First-principles data

Q: What does PBEsol+DMFT give for triclinic Sc15Mo3N17F (#1)?
A: The highest long-lived on-site d-electron moment in the paramagnetic (PM) phase is 1.019 μB and the largest instantaneous d-shell moment m_inst is 1.938 μB.

Task: estimate the r²SCAN+SOC result for the (010) facet of orthorhombic HfMoN2 (#62) (7.5 Å thick film).
Answer: calculated energy band gap 0.0 eV

Q: What does rev-vdW-DF2 give for a neutral Zr vacancy in HfZrS3Te (P-3m1) (36-atom cell)?
A: The near-Fermi-level density of states (DOS, window half-width ≈ 0.4 eV) is 0.183 states/eV per atom.

Q: What does r2SCAN meta-GGA give for a niobium substitutional on scandium (Nb_{Sc}) in tetragonal ScRhIn5 (#123) (1 out of 4)?
A: The cell length a is 4.559 Å, the unit-cell parameter c is 7.251 Å, the ⟨d⟩ from the doped site to its 12 NNs is 3.139 Å and the relative change in mean atomic volume is -1.169 %.

Q: What does SOGGA give for a neutral H interstitial in HfZn8 (I4/mmm) (27-atom cell)?
A: The near-Fermi-level density of states (DOS, window half-width ≈ 0.4 eV) is 0.335 states/eV per atom.

Task: estimate the HSE06 hybrid DFT result for the (10-10) facet of trigonal Ni3Au2CuSn6 (#164) (3.5 Å thick film).
Answer: calculated energy band gap 0.0 eV

Q: What does rev-vdW-DF2 give for the (100) facet of monoclinic CoPt3Ni2 (#12) (19.4 Å thick film)?
A: The calculated energy band gap is 0.0 eV.

Q: What does DFT (PBEsol) give for a neutral indium-site vacancy (V_{In}) (site 3 of 3) in monoclinic Y3In3Ga2N8 (#6) (32-site supercell, all Δμ = 0 relative to the elemental phases) (remark: doubtful)?
A: The formation enthalpy is 6.3 eV.

Task: estimate the r2SCAN meta-GGA result for an aluminum substitutional on silicon (Al_{Si}) in cubic Sc3SiC (#221) (1 out of 7).
Answer: ΔE_sub 0.3 eV

Q: What does r2SCAN meta-GGA give for the (001) facet of orthorhombic YWN2 (#62) (5.2 Å thick film)?
A: The E_surf is 2.6 J/m^2.

Q: What does MACE-MPA-0 (machine-learned potential) give for Au substituting for Bi in Sc4GeCBi (P21/m) (1 in 4)?
A: The ΔE_sub is 0.5 eV.

Q: What does DFT (PBEsol) give for orthorhombic Y2ScN3 (#71)?
A: The B_0 is 181 GPa.

Q: What does HSE06 hybrid DFT give for a neutral S interstitial in CdZn2S3 (R3m) (24-atom cell)?
A: The calculated widest DOS gap near the Fermi level E_F is 2.285 eV and the calculated HOMO-LUMO gap is 2.285 eV.

Q: What does DFT (PBEsol) give for trigonal BaCaPt2Ga2 (#164)?
A: The near-Fermi-level density of states (DOS, window half-width ≈ 0.4 eV) is 0.588 states/eV per atom.

Q: What does HSE06 hybrid DFT give for the (11-20) surface of CoPdNi2 (R3m) (7.7 Å film)?
A: The calculated energy band gap is 0.0 eV.

Task: estimate the r²SCAN+D4 result for a two-dimensional crystal of monoclinic Ga4Se3S (#8) (2 layers thick).
Answer: orientationally averaged effective hole mass (harmonic average) 3.173 m_0